First-principles data

PBEsol gives rutile GeO$_{2}$ (+1% uniaxial strain parallel to [001]) an elastic strain energy of 1.174 meV per atom and a uniaxial stress (tension positive) of 3.977 GPa.